Simulation summary

Y3LaSe6 [P2_1/m, no. 11] by r²SCAN+rVV10 → hole mass (at 4° from [10−1]) 0.27 m_e, hole mass (along b) 1.1 m_e, hole mass (at 5° from [101]) 1.3 m_e